HISS gives a neutral Cu monovacancy (VCu) in tetragonal intermetallic PtNiCu2 (space group I4/mmm) (supercell size: 32 atoms) a near-EF spin polarization of -7.21 % and a largest on-site spin moment of 0.980 Bohr magnetons.
DFT (PBEsol) predicts that Mn at the Mo position (MnMo) (15-fold site) in orthorhombic intermetallic Mo4Ni3 (space group Cmmm) (site fraction 1/16) has a near-EF spin polarization of -3.00 %, a total magnetization of the cell of 3.159 Bohr magnetons and a largest on-site spin moment of 2.889 Bohr magnetons.
DFT (r2SCAN) gives a neutral I monovacancy (VI) in rhombohedral Eu2PI (space group R-3m) (supercell size: 28 atoms) a near-EF spin polarization of 99.32 %, a total magnetization of the cell of 99 Bohr magnetons and a largest on-site spin moment of 6.895 Bohr magnetons.
MS1 predicts that Pd at the vanadium position (Pd_{V}) in tetragonal VIr (site fraction 1/16) has a near-EF spin polarization of 1.16 %, a total magnetization of the cell of 2.384 Bohr magnetons and a largest on-site spin moment of 0.943 Bohr magnetons.
WC gives cubic intermetallic MnAu2Zn(110) surface (space group Fm-3m) (4.4-Å-thick slab) (remark: doubtful) a near-EF spin polarization of -29.81 %.
DFT (r2SCAN) predicts that tetragonal intermetallic RuCo2Al3(110) surface (space group P4/mmm) (4.1-Å-thick slab) has a near-EF spin polarization of -13.56 %.
HISS predicts that a (010) film of HfCo6Zn5 (about 12 Å thick ({110} on the underlying cubic axes), with In for the outermost Zn) (remark: doubtful) has a near-EF spin polarization of -4.64 % and a largest on-site spin moment of 1.881 Bohr magnetons.
r2SCAN+D3(BJ) gives Mo at the W position (MoW) (site 1 of 3) in trigonal TaW3Se7Te (space group P3m1) (dopant: Mo, 16.7%) a near-EF spin polarization of -2.61 % and a largest on-site spin moment of 0.408 Bohr magnetons.
DFT (PBEsol) predicts that cubic terbium boride (TbB6) (space group Pm-3m) has a near-EF spin polarization of -93.79 % and a largest on-site spin moment of 5.651 Bohr magnetons.
DFT (PBEsol) gives monoclinic intermetallic CoCu3Ni (space group Cm) a near-EF spin polarization of -61.14 %, a Hill-averaged shear modulus GH of 74.22 GPa, a Hill-averaged Young's modulus of 197.0 GPa, a maximum phonon frequency at Γ (simulation cell) of 266.6 cm^-1, a largest on-site spin moment of 1.553 Bohr magnetons and a Poisson's ratio from the Hill-averaged bulk and shear moduli of 0.327.
hybrid DFT (HSE06) predicts that rhombohedral intermetallic Hf2Mn3Fe (space group R-3m) has a near-EF spin polarization of -17.76 % and a largest on-site spin moment of 3.498 Bohr magnetons.
DFT (r2SCAN) predicts that tetragonal ordered Hf0.8Zr0.2Co(110) surface (space group P4/mmm) (6.6-Å-thick slab) has a near-EF spin polarization of -18.68 % and a largest on-site spin moment of 1.399 Bohr magnetons.
DFT (PBEsol) gives Ga at the Al position (GaAl) in inverse Heusler Fe2CoAl (site fraction 1/8) (remark: doubtful: the average over energy may be far from the value at the Fermi level itself, and can even change the other way) a near-EF spin polarization of -9.73 %.
DFT (PBEsol) gives a (10-10) film of Mg2Eu (about 11 Å thick, with Sr for the outermost Eu) a near-EF spin polarization of 16.56 % and a largest on-site spin moment of 7.000 Bohr magnetons.
mBEEF gives tetragonal intermetallic Fe2IrAl3(110) surface (space group P4/mmm) (4.1-Å-thick slab) a near-EF spin polarization of -37.60 % and a largest on-site spin moment of 2.412 Bohr magnetons.
hybrid DFT (HSE06) gives monoclinic intermetallic FePt3Ga(100) surface (space group C2/c) (6.5-Å-thick slab) (remark: doubtful) a near-EF spin polarization of 18.46 %.
DFT (PBEsol) predicts that FeCo4Ga3 (space group R-3m) (remark: doubtful: the average over energy may be far from the value at the Fermi level itself, and can even change the other way) has a near-EF spin polarization of 3.55 %.
hybrid DFT (HSE06) predicts that Co at the Ni position (CoNi) (site 3 of 3) in monoclinic intermetallic LaY2Ni9 (space group C2/m) (site fraction 1/27) has a near-EF spin polarization of 16.44 % and a largest on-site spin moment of 1.915 Bohr magnetons.
rev-vdW-DF2 gives orthorhombic vanadium tantalum molybdenum sulfide (V2TaMoS8) (space group Imm2) a near-EF spin polarization of -13.88 % and a largest on-site spin moment of 0.773 Bohr magnetons.
DFT (r2SCAN) predicts that a neutral Si antisite on the Cr site (SiCr) in tetragonal LaCr2Si2C (space group P4/mmm) (supercell size: 24 atoms) has a near-EF spin polarization of 10.95 % and a total magnetization of the cell of 9.677 Bohr magnetons.
WC gives Fe at the Cu position (FeCu) in tetragonal ZrCuSiP (space group P4/nmm) (site fraction 1/8) a near-EF spin polarization of -29.37 %, a total magnetization of the cell of 1.921 Bohr magnetons and a largest on-site spin moment of 1.848 Bohr magnetons.
hybrid DFT (HSE06) predicts that cubic intermetallic HfCoNiGa(110) surface (space group F-43m) (4.2-Å-thick slab) has a near-EF spin polarization of 7.02 % and a largest on-site spin moment of 1.696 Bohr magnetons.
DFT (r2SCAN) predicts that Ba2TiRuO6 (space group Fm-3m) has a near-EF spin polarization of -97.87 %, a Hill-averaged shear modulus GH of 105.1 GPa, a Hill-averaged Young's modulus of 264.7 GPa, a C11 of 316.8 GPa, a C12 of 116.9 GPa and a C44 of 108.6 GPa.
DFT (r2SCAN) gives hexagonal manganese oxide (MnO) (space group P-62m) (remark: doubtful) a near-EF spin polarization of 70.35 %.